First-principles data

crystal	space group	functional	lowest optical phonon at the zone centre (negative if imaginary) [cm⁻¹]
Ca4ZnO5	I4/mmm	MACE-MPA-0 (machine-learned potential)	-167.3
VTi2GeSi5	I4mm	PET-OMat-S (machine-learned potential)	117.2
Hf2GeSiO8	C2/m	SevenNet-0 (machine-learned potential)	76.15
PbSnCO	P3m1	rev-vdW-DF2	44.24